- Co at the Σ3 (111)[1-10] symmetric tilt grain boundary in bcc Nb, one solute atom per 0.76 nm²: RPBE (remark: the same calculation in r2SCAN missed its lab check; a lower structure of the clean boundary exists) min E_seg vs. substitutional solute in bulk Nb (E_seg < 0: segregation favored) -1.00 eV